Calculated properties

When the reaction O-H* + HfCl4 → O-HfCl3* + HCl at a full inhibitor layer of 1,2,4-triazole (bound by triazole + OH* → C2H2N3* + H2O; 3.4 per nm²) on OH-terminated amorphous SiO2 (4.1 OH nm⁻²) (A = 1.45 nm², P = 10 Pa) is calculated with transition-state theory on ωB97M-V//r2SCAN+rVV10 (remark: not checked against measurements; one patch of a glass that a learned potential made; the slab has a lower form; with estimated vibrations), the log10 of the rate constant of the reaction from the adsorbed state in s⁻¹ (250 °C) is -10.8.

We ran rev-vdW-DF2 on the band of the Hf-N stretch of N bonded to two C and Hf (mixed with the rock of CH3 bonded to N; 3 modes per cell) at the reacting site after the step O-H* + Hf(NEtMe)4 → O-Hf(NEtMe)3* + HNEtMe on Si(100)-(2×1):H,OH (one of each per dimer, OH at the same end of every dimer in a row) (slab model with a cell area of 1.2 nm²) (remark: the product may have lower forms) and found that its mean length of the stretching bonds is 2.044 Å.

When the gas-phase reaction Ag(iPrCp) → Ag + iPrCp is calculated with PBE0-D3(BJ), the shortest Ag-C distance to the leaving ligand in the reactant is 2.156 Å, the longest Ag-C distance to the leaving ligand in the reactant is 3.508 Å, the total Wiberg-Mayer bond order to the leaving ligand is 0.90, the relaxed force constant of the bond that breaks is 126 N/m, the Bader charge on the leaving ligand in the reactant is -0.34 e and the electronic dissociation energy to unrelaxed fragments is 164 kJ/mol.

When a Si atom (in C2H6Si; bonded to 2 C, and to 3 W of the surface) of the adsorbed product of the step SiMe3* → SiMe2* + Me* (earlier: SiMe3(NMe2) dissociates at its bond to NMe2) on adsorbate-free W (110) facet (coverage = 0.88/nm2) is calculated with PBEsol ΔSCF on r2SCAN+rVV10 geometries (remark: not checked against measurements; the product may have lower forms), the core-level Si 2p3/2 binding-energy shift (relative to Si bonded to N and 3 C in gaseous SiMe3(NMe2), after adding the adsorbate-free surface's work function) is -1.44 eV.

We ran HISS on V_O + S near the interface of a-HfO2 on a-In3GaZn2O8 (0.1 Å deep in a-HfO2, measured from interface 1) (remark: one site in one model; a lower structure may be missing; includes a wider rearrangement of the stack; not checked against measurements) and found that its binding energy (positive if bound) relative to a free S atom (charge +2 before and after) is 1.06 eV, its binding energy (positive if bound) relative to a free S atom (Fermi level at the VBM of amorphous In3GaZn2O8) is 5.00 eV and its binding energy (positive if bound) relative to a free S atom (Fermi level at mid-gap of amorphous In3GaZn2O8) is 1.82 eV.

We ran LAK on r2SCAN geometries on an O vacancy holding one H (charge 0; as H on metal; the missing O was bonded to 3 Ga; nearest metals Ga at 1.6 Å, Ga at 2.0 Å, Ga at 2.1 Å, Ga at 3.3 Å and Ga at 3.4 Å) in amorphous Ga2O3 (remark: not checked against measurements; a learned potential made the glass; this form is never the stable one in HSE06) and found that its standard deviation of the whole ESR pattern from In, Ga and H hyperfine splittings is 83.2 mT, its standard deviation of the whole ESR pattern from In, Ga and H hyperfine splittings (without the nucleus that adds most) is 37.6 mT and its participation ratio of the spin (as a share of a cell of about 180 atoms) is 0.048.

We ran r2SCAN+rVV10 on a 2-atom W cluster on Ru(0001), with a full layer of H in fcc hollows (energetically lowest form found, including reactive binding to the surface) (remark: this method missed its lab check; it reacts with the surface, and a lower structure may well be missing) and found that its binding energy per atom against isolated adatoms (positive if bound) is 0.92 eV, its energy per atom relative to the bulk metal is 2.21 eV and its binding energy per atom against free atoms (positive if bound) is 6.14 eV.

When the gas-phase dissociation SiMe2I → SiMeI + CH3 is calculated with B2GP-PLYP-D3(BJ)//ωB97X-D3(BJ) (remark: not checked against measurements), the bond dissociation energy at 0 K is 2.42 eV.

We ran transition-state theory on HSE06-D3(BJ) on r2SCAN+rVV10 geometries on a single Ne atom on freestanding pristine hexagonal 2L-SiO2 (remark: not checked against measurements; rough, by a factor of ten or more; no tunnelling) and found that its log10 of the rate of crossing the barrier through the sheet in s⁻¹ (per opening, from the gas at 1 bar, 25 °C) is 1.6 and its log10 of the rate of crossing the barrier through the sheet in s⁻¹ (per opening, from the gas at 1 bar, 400 °C) is 4.4.

We ran HSE06 ΔSCF on r2SCAN+rVV10 geometries on an N atom (in C6H18HfN3; bonded to 2 C and Hf; one of 2 alike) of the adsorbed product of the step Hf(NMe2)4 → Hf(NMe2)3* + NMe2* on pristine (0001) facet of hexagonal-phase La2O3 (coverage = 0.83/nm2) (remark: not checked against measurements; the product may have lower forms; a little less sure, as it converged slowly) and found that its core-level N 1s binding-energy shift (relative to N bonded to 2 C and Hf in gaseous Hf(NMe2)4) is -1.49 eV.

When Cu3Au-type Pt3Zn is calculated with RPBE + Boltzmann transport with electron-phonon scattering (remark: the same calculation in r2SCAN missed its lab check on Hall coefficients for a constant mean free path), the ordinary weak-field Hall coefficient at 295 K (negative if electron-like) is 0.868 ×10⁻¹⁰ m³/C and the phonon-limited Hall mobility at 295 K is 5.1 cm²/(V s).

When Br adatom on Hf/N-terminated HfN(100) is calculated with RPBE//rev-vdW-DF2 (remark: the same calculation in rev-vdW-DF2 missed its lab check; the program warned about an electronic state), the adsorption energy (negative if bound) is -3.93 eV and the formation energy (against HBr(g) and H2(g)) is -2.34 eV.